r²SCAN gives Bi substituting for Si in FeSi (Pm-3m) (1 in 16) a cell parameter a of 2.772 angstrom, a mean distance between the dopant and its 8 nearest neighbours of 2.501 angstrom and a relative change in mean atomic volume of 4.952 %.
HSE06 gives the (110) facet of W2Pt3Pd (Pmm2) (4.5 Å film) an E_vac − EF of 5.11 eV.